Task: estimate the HSE06 ΔSCF result for a Si atom (bonded to 4 O at 1.60 to 1.63 Å; 6.0 Å into the amorphous SiO2 from the interface) in a stack of SiO2 on (111) silicon (remark: atoms' shifts narrowly missed their lab check; one small model of the interface; the frozen core made Si's shifts 12% too large in test molecules; includes this model's interface dipole).
Answer: Si 2p chemical shift from the average binding energy in the bulk-like region of the elemental Si 3.68 eV